Simulation summary

Calculations on an O atom (bonded to 1 In, 1 Ga and 1 Zn; to 1 In and 2 Ga without the defect; 2.22 Å from the defect) at an O vacancy (charge +2; the missing O was bonded to 3 In and 1 Zn; nearest metals Zn at 1.7 Å, In at 2.2 Å, In at 2.3 Å, Ga at 3.1 Å and Ga at 3.3 Å) in amorphous-phase InGaZnO4 with HSE06 on r²SCAN geometries (remark: such values missed their lab check; a learned potential made the glass; includes a lasting rearrangement of the glass) yield a ¹⁷O quadrupolar coupling constant C_Q of -4.49 MHz.